Calculated properties

When Ca$_{Al}$ in B3 aluminum antimonide is calculated with DD-RSH-CAM, the nearest-neighbour Ca–Sb distance, charge state +1 is 3.04 Å, the Δr(Ca) from the lattice site, q = +1 is 1.24 Å, the nearest-neighbour Ca–Sb distance, charge state 0 is 2.94 Å, the Δr(Ca) from the lattice site, q = 0 is 0.88 Å, the nearest-neighbour Ca–Sb distance, charge state -1 is 2.89 Å and the Δr(Ca) from the lattice site, q = -1 is 0.29 Å.